First-principles data

With r²SCAN+rVV10, we obtain for one CH4 molecule in a-SiO₂ (normal density, bond-switching model) (at one cell's bottleneck, in a ring of 7 Si and 7 O atoms, centred 2.29 Å from the nearest atom of the undisturbed glass, closest contact H to O 2.18 Å, at the transition state) (remark: the glass is a bond-switching model) a Bader charge of the molecule of 0.01 e, a longest bond length in the molecule of 1.090 Å, a largest displacement of an atom of the glass of 0.41 Å and a strain energy of the glass of 0.46 eV.
Calculations on one NO molecule in amorphous silicon nitride with 20 at.% incorporated H (SiN:H, simulated as Si₄₄N₆₂H₂₆) (at one cell's bottleneck, in a ring of 9 Si and 9 N atoms, centred 1.69 Å from the nearest atom of the undisturbed glass, closest contact O to H 1.93 Å, at the transition state) with r²SCAN+rVV10 (remark: the glass is a bond-switching model; the search can miss sites where the gas takes an electron or reacts; for the intact gas, which may also react with the glass) yield a Bader charge of the molecule of -0.20 e, a share of the free molecule's spin that stays on it of 0.96, a bond length in the molecule of 1.183 Å, a largest displacement of an atom of the glass of 1.58 Å and a strain energy of the glass of 0.32 eV.